## AuRh2Se4 in Fd-3m
r2SCAN results
Rh–Se nearest-neighbor distance: 2.49 angstrom
Au–Se nearest-neighbor distance: 2.54 angstrom

## MgNiPt2 in Cmmm
r2SCAN results
magnitude of C_Q(Ni): 9.35 MHz
highest Ni NQR frequency: 4.77 MHz

## Nb12WAl3 in Pmmm
r2SCAN results
remark: metallic, and in good metals electrons carry most of the heat
bulk/shear modulus ratio: 2.85
v_l: 5.63 km s⁻¹
transverse acoustic velocity: 2.75 km s⁻¹
average speed of sound: 3.09 km s⁻¹
T_Debye: 354 K
κ_L,min: 0.92 W/(m K)

## Ta6RhPt5 in Immm
r2SCAN results
interband ε_2 at 0.5 eV: 19
interband ε_2 at 0.75 eV: 16
interband ε_2 at 1 eV: 22
interband ε_2 at 1.25 eV: 26
interband ε_2 at 1.5 eV: 29
interband ε_2 at 2 eV: 32

## Hf2Au3 in I4/mmm
r2SCAN results
perceptual lightness L*: 74
CIELAB a*: 3
CIE 1976 b* coordinate: 5
CIELAB chroma C*: 6

## Ba5LaIn6 in Immm
r2SCAN results
N(E_F): 0.62 per eV per atom

## Na8P8O24·6H2O in P-1
r2SCAN results
bulk modulus B: 34 GPa

## Sb2O2S in P21/m
r2SCAN+rVV10 results
electron m* (∥ b): 0.36 m_e
effective mass of electrons at an angle of 8° to the crystallographic a axis: 2.1 m_e
m_e* at 8° from the ab-plane normal: 6.6 m_e

## Zr3Rh5 in Cmmm
r2SCAN results
average interband ε₂ between 800 and 2500 nm: 41

## La2YS3 in P-3m1
r2SCAN results
interband ε_2 at 0.5 eV: 20
interband ε_2 at 0.75 eV: 6.4
interband ε_2 at 1 eV: 3.3
interband ε_2 at 1.25 eV: 2.1
interband ε_2 at 1.5 eV: 1.8
interband ε_2 at 2 eV: 1.9

## CsCl-type SmRh
r2SCAN results
mean Bader atomic volume of samarium: 17.6 Å³
mean Bader atomic volume of rhodium: 24.4 Å³

## Hf3TaN2 in Cmcm
r2SCAN results
Fermi-level DOS projected onto Hf 5d orbitals (per eV per Hf atom): 0.39
Fermi-level DOS projected onto Ta 5d orbitals (per eV per Ta atom): 0.54
Fermi-level DOS projected onto N 2p orbitals (per eV per N atom): 0.093

## Tl2HfSnS5 in Cmc21
r2SCAN+rVV10 results
volume per atom: 26.0 A^3/atom

## Sc3O in R-3c
r2SCAN results
calculated energy band gap: 0.00 eV

## Sr5AuZn2 in I4/mcm
r2SCAN results
free-carrier plasma frequency: 2.25 eV
rms band velocity at the Fermi level: 2.88 ×10⁵ m/s
figure of merit ρ_0λ: 30.8 ×10⁻¹⁶ Ω m²
ω_p,min: 1.82 eV
maximum plasma energy ħω_p: 2.43 eV
ρλ along the most favorable axis: 27.0 ×10⁻¹⁶ Ω m²

## CaPtAl in Pnma
r2SCAN results
elastic modulus c11: 127 GPa
elastic modulus c12: 73.0 GPa
elastic modulus c13: 65.9 GPa
elastic modulus c22: 125 GPa
elastic modulus c23: 80.2 GPa
elastic modulus c33: 123 GPa

## Ta2WMo3 in Cmmm
r2SCAN results
ħω_p (intraband, unscreened): 7.31 eV
minimum unscreened plasma energy over polarizations: 7.11 eV
energy of the lowest plasmon mode: 11.82 eV
−ε_1/ε_2 at 633 nm: 0.14
solar absorptance at zero transmittance: 36 %
T_vis of a 10 nm film: 23 %

## ScRh6As4 in P-6m2
r2SCAN results
electric field gradient V_zz at Sc: -1.20 ×10²¹ V/m²
scandium electric field gradient (EFG) asymmetry parameter: 0.00
magnitude of C_Q(Sc): 6.38 MHz
highest Sc NQR frequency: 1.37 MHz

## RbPaN2 in R-3m
r2SCAN shifted to the HSE06 gap results
zero-frequency electronic refractive index: 2.37
high-frequency relative permittivity: 5.62
real refractive index (589 nm): 2.50
Δn(λ → ∞): 0.330
optical anisotropy Δn (589 nm): 0.394
reciprocal dispersive power: 13

## Ag4Au4In in I4/mmm
r2SCAN results
ρλ along the worst axis: 10.7 ×10⁻¹⁶ Ω m²

## RbPdAuCl6 in Cm
r2SCAN+rVV10 results
formation energy per atom: -0.96 eV per atom

## Ba(OH)2·H2O in Pmc21
r2SCAN+rVV10 results
electron effective mass m*: 0.52 m_e

## BaAu9Bi2 in R-3m
r2SCAN results
formation energy per atom: -0.24 eV per atom

## NiPdPtCu in P4mm
r2SCAN results
perceptual lightness L*: 85
CIELAB a*: 0.00
CIE 1976 b* coordinate: 4
CIELAB chroma C*: 4